Q: What does r²SCAN+rVV10 give for the reaction Hf* + 4 F* + 2 Hacac(g) → Hf vacancy + HfF2(acac)2(g) + 2 HF(g) at a top Hf atom (originally bonded to 6 F) on HfF4(-111) (1.78 nm² cell) (remark: this method missed its lab check on which materials etch)?
A: The energy of the overall reaction per atom removed is 2.38 eV.

Q: What does RPBE//r²SCAN+rVV10 give for the reaction Cl(g) → Cl(surface) on initially unpassivated ZrN(100) with chlorine adsorbed to an areal density of 1.2 atoms/nm² (simulation cell with a 0.84 nm² cross-section parallel to the surface) (remark: not checked against measurements)?
A: The cumulative average reaction energy up to this coverage, starting from zero is -4.23 eV.

Task: estimate the r²SCAN+rVV10 result for a C atom (bonded to 3 H and C; C-C 1.51 Å) of intact adsorbed GaEt3 on bare (0001)-oriented β-Si<sub>3</sub>N<sub>4</sub> surface (surface coverage 0.67 nm⁻²) (remark: the surface is metastable, as it has a lower form; partly dissociated, with a bond stretched by over 18%; at best metastable, as a reacted form is lower).
Answer: min. C-H bond distance 1.09 Å, C-H bond length (max) 1.15 Å and vertical distance above the highest heavy atom of the adsorbate-free surface 1.8 Å

Q: What does r²SCAN+rVV10 give for volume diffusion of titanium in ruthenium (remark: the same calculation in r2SCAN missed its lab check)?
A: The energy difference between substitutional Ti and the most stable state of Ti there is 0.00 eV and the ΔE(Ti_Ru–V_Ru) vs. the lowest-energy Ti configuration there is 2.94 eV.

Q: What does r²SCAN+rVV10//rev-vdW-DF2 give for the reaction SiH3N(CH3)2* → SiH2N(CH3)2* + H* on Si-terminated C54-TiSi2(111) precovered with 10.3 Cl per nm² (1.36 nm² cell) (remark: the same calculation in rev-vdW-DF2 missed its lab check on clean surfaces' barriers; the layer has a lower arrangement that the search missed; the surface itself rearranges; counts from the reactant's rearranged layer; the top may be too high, as its layer is in a higher form than the reactant's; may include a further rebuilding of the surface)?
A: The E<sub>TS</sub> relative to the gas-phase reactant is 1.15 eV.

Q: What does RPBE//r²SCAN+rVV10 give for the reaction H(g) → H(surface) on Rh(100) surface carrying 0.9 adsorbed hydrogen atoms per nm², with no termination before adsorption (simulation cell with a 1.15 nm² cross-section parallel to the surface) (remark: r2SCAN+rVV10 missed its lab check)?
A: The cumulative average reaction energy up to this coverage, starting from zero is -2.63 eV.

Q: What does HSE give for a defect pair of scandium replacing hafnium and silicon replacing hafnium in polar orthorhombic hafnium oxide (Pca2<sub>1</sub>, #29) (charge 0, spin 1/2, about C1 symmetry, nucleus: O with 3 Hf at 2.01 to 2.22 Å, 2.77 Å from the atom with the most spin) (remark: a lower, rearranged state exists; the electron may be partly the host's own)?
A: The spin-up minus spin-down p occupation in the atom's PAW sphere is 0.027 electrons.

Q: What does r²SCAN+rVV10 give for a surface Si atom (bonded to 3 Si, and to N of the adsorbate; 0.3 Å below the adsorbate-free surface's top heavy atom) beside intact adsorbed SiH2(NHtBu)2 on clean (100) surface of silicon with p(2×2) ordering of buckled dimers (surface coverage 0.42 nm⁻²) (remark: at best metastable, as a reacted form is lower)?
A: The Si-Si bond length (min) is 2.39 Å, the largest bond length d(Si–Si) is 2.42 Å and the Si(surface)-N(adsorbate) bond distance is 1.96 Å.

Task: estimate the HSE06 on r²SCAN geometries result for Mg on Al's site at the As core of the 30° Shockley partial in AlAs (F-43m) (Burgers vector 1/6⟨112⟩, line along ⟨110⟩, glide plane (111), core structure: glide set, with its core atoms paired along the line, one defect per 16.1 Å of line) (remark: the same calculation in r2SCAN missed its lab check in Si; includes the potential of a charged line, which depends on the cell).
Answer: defect–dislocation interaction energy at defect charge q = -1, with attraction counted as positive 0.57 eV

Q: What does r²SCAN give for interstitial argon diffusion in dinickel silicide (Ni<sub>2</sub>Si) (Pnma, #62) (host Si pushed off its site and replaced by Ar in the relaxed initial state) (remark: not checked against measurements; the whole cell distorts with the interstitial, so it may depend much on the cell's size; the small cell strains the interstitial, raising its energy; the small cell strains the saddle, raising its energy; one hop wasn't confirmed by a DFT saddle, so a barrier may be higher; a lower path may have been missed; reaching this path from the most stable site may cost more)?
A: The diffusion barrier along [010] without ZPE correction is 0.85 eV and the E<sub>m</sub> along [010] (with ZPE) is 0.85 eV.

Q: What does r²SCAN-D4//ωB97X-D3(BJ) give for the vapor-phase addition of SiH<sub>4</sub> to the molybdenum complex Mo((CH<sub>3</sub>)<sub>3</sub>CN)2(N(CH<sub>3</sub>)<sub>2</sub>)2 to form Mo((CH<sub>3</sub>)<sub>3</sub>CNH)((CH<sub>3</sub>)<sub>3</sub>CN)(N(CH<sub>3</sub>)<sub>2</sub>)2(SiH<sub>3</sub>) (remark: not checked against measurements)?
A: The enthalpy change of the reaction at 298 K is 33.4 kJ/mol.

Task: estimate the r²SCAN+rVV10 result for planar-constrained hexagonal h-AlN with 12.5% of the cations replaced by Ga and 12.5% by Lu (fully relaxed Al<sub>36</sub>Ga<sub>6</sub>Lu<sub>6</sub>N<sub>48</sub> supercell, one special quasi-random structure).
Answer: cell volume per cation 21.14 Å3 and c/a ratio 1.273

Task: estimate the ωB97M-V/SMD//B3LYP-D4 with 12 explicit outer waters and a learned potential's vibrations result for the aqueous conversion of [Fe(H3SiO4)(OH)(H2O)4] (octahedral, quintet, ligand bound by 1 O, protonated at O ×3) to [Fe(H3SiO4)(OH)(H2O)3] (trigonal bipyramidal, quintet, ligand bound by 1 O, protonated at O ×3) (balanced by liquid water; ligand, in any protonation state: silicate) (remark: not checked against measurements; unsure by about 10 kJ/mol).
Answer: ΔG°(25 °C) 14.0 kJ/mol

Q: What does DD-PBE0 on HSE06 geometries give for Ca on Al's site next to interstitial H in wurtzite AlN (P63mc) (charge +1, spin 1/2, about C1 symmetry, nucleus: H with 1 N at 1.03 Å, part of the defect, 4.69 Å from the atom with the most spin)?
A: The isotropic ¹H HFCC a<sub>iso</sub> is 0.69 MHz, the T(¹H) (A∥ = A<sub>iso</sub> + 2T) is 0.92 MHz and the N↑ − N↓ in the atom's Voronoi cell is 0.000 electrons.

Q: What does PBEsol on HSE06 geometries give for a defect pair of fluorine replacing oxygen and a vacant oxygen site in C-type yttrium oxide (charge 0, spin 1/2, about C1 symmetry, nucleus: O with 4 Y at 2.22 to 2.32 Å, 4.41 Å from the atom with the most spin)?
A: The ¹⁷O isotropic hyperfine coupling constant is -7.19 MHz, the anisotropic ¹⁷O hyperfine coupling constant b (A∥ = a + 2b) is -1.49 MHz, the ¹⁷O quadrupolar coupling constant C<sub>Q</sub> is -0.71 MHz and the N↑ − N↓ in the atom's Voronoi cell is 0.028 electrons.

Task: estimate the rev-vdW-DF2 result for Al(CH<sub>3</sub>CH(CH<sub>2</sub>)CH<sub>3</sub>)3Cl adsorbed on the Al/Ru-terminated RuAl(110) surface.
Answer: d<sub>min</sub>(Cl–Ru), adsorbate Cl to surface Ru 2.45 Å, longest Al-C bond length in the adsorbate 2.06 Å, maximum C-C bond length within the adsorbate 1.54 Å, intramolecular C–H bond length of the adsorbed species 1.16 Å and intramolecular Al–Cl bond length of the adsorbed species 2.35 Å

Q: What does r²SCAN give for B at the Si site with added H near the SiO<sub>2</sub>/Si(001) interface, interface structure 2 (in the amorphous SiO<sub>2</sub>, 0.6 Å away from interface 1) (remark: one site in one model; one charge is only metastable; the same calculation in HSE06 missed its lab check)?
A: The E(+2/+1) − E<sub>V</sub>, with E<sub>V</sub> of Si is -0.22 eV, the E(+2/0) − E<sub>V</sub>, with E<sub>V</sub> of Si is -0.99 eV and the E(+1/0) − E<sub>V</sub>, with E<sub>V</sub> of Si is -1.76 eV.

Task: estimate the r²SCAN result for F-43m GaP with [Si_P] = 1.5×10²¹ cm⁻³ (6.25% of P sites) (neutral dopants in a periodic supercell, undoped r2SCAN lattice parameters, without SOC) (remark: not checked against measurements).
Answer: host-core-aligned shift of the valence band maximum (VBM) with doping 0.267 eV, Bloch spectral weight of the VB edge 89 %, silicon character of the valence band edge 8.1 %, E<sub>C</sub>(doped) − E<sub>C</sub>(undoped) with the host cores aligned 0.077 eV, fraction of spectral weight preserved at the conduction band edge 99 % and Si character of the CBM 1.3 %

Task: estimate the HSE result for interstitial O near the interface of amorphous SiO2 on amorphous InGaZnO4 (4.7 Å into the amorphous InGaZnO4 from interface 1, bonded to 1 Ga + 1 In + 1 O at charge +2, bonded to 2 Ga + 2 In at charge -2) (remark: one site in one model; a metastable level; the glass itself may hold the carrier; includes a wider rearrangement of the stack; the defect moves or rebonds away from this site; not converged with the cell's size; this method missed its lab check; includes rebonding).
Answer: mass-weighted displacement ΔQ between charge states 0 and -1 17.9 amu^½ Å

Task: estimate the GGA-PBEsol result for the step edge parallel to [010] between (100) terraces of tungsten (W) (Im-3m, #229) (obtained from the unreconstructed stepped (901) surface with single-layer steps and 14.2 Å terraces).
Answer: reduction in step energy per period due to relaxation 94 meV, number of missing neighbors within 3.28 Å per step period, in excess of those of the terraces 1, periodicity L along the step direction 3.16 Å and height difference between adjacent terraces 1.58 Å

Task: estimate the GGA-PBEsol result for volume diffusion of hydrogen in copper (remark: the same calculation in r2SCAN missed its lab check).
Answer: energy difference between substitutional H and the most stable state of H there 1.08 eV and energy of interstitial H above the most favourable H configuration there 0.00 eV

Q: What does r²SCAN give for a defect pair of a carbon substitutional and a carbon substitutional in diamond-cubic germanium (net magnetization 0 μB (q = -2), 1 μB (q = -3), metastable geometry for q = -2) (remark: a lower electronic state was found; the pair isn't bound at some charges; such energies were too low in their lab check)?
A: The Franck-Condon photoionization energy for electron release from charge -3 is 0.08 eV and the vertical emission energy for radiative capture of a hole by the defect in charge state -3 is 0.37 eV.

Task: estimate the r²SCAN result for Bi on W's site in WC (P-6m2).
Answer: partial charge on bismuth from Bader analysis 1.10 e, local magnetic moment on Bi 0 μ_B, relaxation volume ΔV<sub>rel</sub> 8.6 Å3, shortest bismuth-carbon distance 2.38 Å and shortest bismuth-tungsten distance 2.87 Å

Task: estimate the r²SCAN-D4/SMD//B3LYP-D4 result for Si–C bond breaking by HF<sub>2</sub>⁻ ions in aqueous solution for Si(OH)<sub>3</sub>–CF<sub>3</sub>, a cluster model of an unexposed or plasma-treated low-k dielectric film (3 extra explicit H2O, [etchant] = 1 M, associative pathway) (remark: this method missed its lab check).
Answer: ΔG‡(25 °C, largest rise from reactants or any earlier minimum) 67.1 kJ/mol and log10 of the pseudo-first-order Eyring rate constant per bond in s⁻¹ at 25 °C and 1 mol/L etchant 1.0

Q: What does r²SCAN give for an O atom (bonded to 3 Ga; 2.19 Å from the defect) at an O vacancy (charge +2; the missing O was bonded to 3 Ga; nearest metals Ga at 1.9 Å, Ga at 2.1 Å, Ga at 2.4 Å, Ga at 3.1 Å and In at 3.3 Å) in In-Ga-O in the amorphous phase (In:Ga at. ratio 1:2) (remark: not checked against measurements; a learned potential made the glass; without the cell's charged background, about 0.2 eV higher per unit of positive charge; with the core hole its sign may differ)?
A: The initial-state O 1s core-level binding energy shift relative to the O average in the defect-free film is 0.95 eV and the initial-state chemical shift of the O 1s XPS binding energy from the same atom's defect-free value is 0.73 eV.

Task: estimate the r²SCAN result for Se on P's site in zinc-blende GaP (F-43m) (charge +1).
Answer: average partial charge from Bader analysis of 4 gallium atoms 2.5 Å away from the defect center 0.82 e and average partial charge from Bader analysis of 11 phosphorus atoms 3.9 Å away from the defect center -0.79 e

Q: What does B2GP-PLYP-D3(BJ)//ωB97X-D3(BJ) give for the gas-phase dissociation Y(NEtMe)2(OH) → Y(NEtMe)(OH) + NEtMe (remark: not checked against measurements)?
A: The energy required to break the bond at T = 0 K is 3.54 eV.

Task: estimate the HSE result for a regular C-C bond with added NH near the interface of SiO2 on the polar faces of 4H-SiC (model 4) (d = 1.1 Å into 4H-SiC, interface 1: SiO<sub>2</sub>/Si-face 4H-SiC(0001)) (remark: one site in one model; the defect moves or rebonds away from this site; a lower structure may be missing; its depth differs with its charge; not checked against measurements).
Answer: E<sub>b</sub> (positive if bound) relative to an isolated NH radical at fixed charge +1 4.84 eV and binding energy (positive if bound) relative to a free NH radical (Fermi level at the VBM of 4H-SiC) 3.76 eV

Q: What does RPBE//rev-vdW-DF2 give for Sc(N(CH3)2)3 adsorbed on Al/Sc-terminated Al3Sc(111) precovered with 5.4 C2H5 per nm² (2.03 nm² of surface per periodic cell) (remark: the same calculation in rev-vdW-DF2 missed its lab check on clean surfaces; it binds differently on the clean surface)?
A: The E<sub>ads</sub> − E<sub>ads</sub>(clean surface), positive if weaker is 1.09 eV.

Task: estimate the r²SCAN molecular dynamics result for one impact of a neutral 25 eV Ar atom on trimethylsilylated α-cristobalite SiO<sub>2</sub>(101) (2.4 OSiMe3/nm², 2.4 OH/nm²) (incident along the normal, on a line that passes 1.79 Å from H 0.4 Å above the top and 1.19 Å from H 0.1 Å below the top, slab at 0 K) (remark: the total energy wasn't well conserved; one trajectory, not a mean).
Answer: max. recoil KE of any Si slab atom 1.36 eV, max. recoil KE of any O slab atom 5.06 eV, max. recoil KE of any H slab atom 0.61 eV and max. recoil KE of any C slab atom 0.93 eV

Q: What does r²SCAN give for a suspended (100)-oriented film, 0.64 nm in thickness, of ditungsten nitride (W<sub>2</sub>N) (I4<sub>1</sub>/amd, #141) (at 300 K, for charge transport in the [010] direction in a slab of 3 atomic planes) (remark: not checked against measurements)?
A: The width-normalized ballistic conductance is 5.65 G₀/nm, the area-specific ballistic conductance G<sub>bal</sub>/A is 0.679 ×10¹⁵ S/m², the ratio of ballistic conductance per cross-sectional area to that of the bulk is 0.772 and the σ/σ<sub>bulk</sub> in the constant relaxation time approximation with τ = τ<sub>bulk</sub> is 0.692.

Q: What does r²SCAN give for Sb on Ta's site in amorphous Ta39Al14N47 (mean over sites) (remark: not checked against measurements; a learned potential made the glass)?
A: The formation energy of the substitutional atom, bulk Sb and Ta references is 2.99 eV.